First-principles data

r²SCAN+SOC gives tetragonal rutile vanadium(IV) oxide (-1.5% uniaxial strain along [110]) a DOS within ~0.2 eV of E_F of 0.461 states/eV per atom, a maximum atom-resolved spin moment of 1.130 μ_B and a largest single-atom μ_orb (magnitude) of 0.023 μ_B.